First-principles data

Q: What does r²SCAN+rVV10 give for amorphous Ta20Te80 oxide (remark: a learned potential made the glass)?
A: The harmonic lattice specific heat C$_V$ at 500 K is 0.405 J g⁻¹ K⁻¹ and the harmonic lattice specific heat C$_V$ at 600 K is 0.417 J g⁻¹ K⁻¹.